Computed values

We ran r2SCAN on r2SCAN+rVV10 geometries on an N atom (bonded to O, and to 3 W of the surface) of intact adsorbed NO on adsorbate-free W(110) (surface coverage 0.88 nm⁻²) (remark: at best metastable, as a reacted form is lower) and found that its N Bader charge (ground state) is -0.80 e, its final-state Bader charge of N, including the core-hole charge is -0.80 e and its adsorbate Bader electron gain in the core-hole state (overstates charge transfer) is 0.84.